## cubic monocalcium silicate perovskite (#221)
LDA results
static permittivity: 21
lab value: CaSiO3 (wollastonite, P-1): static permittivity 6.57 (60 Hz, 250 mesh powder in liquid, powder in dielectric liquid)

## Ag2B2TeS2Se (#5), (001) in-plane biaxial strain of +2.4%
PBEsol results
static permittivity: 12

## Na2SiS3 (#36)
r2SCAN+D3(BJ)-ATM results
static permittivity: 6

## dicalcium stannate (#55), pressure: 12 GPa
r2SCAN results
static permittivity: 10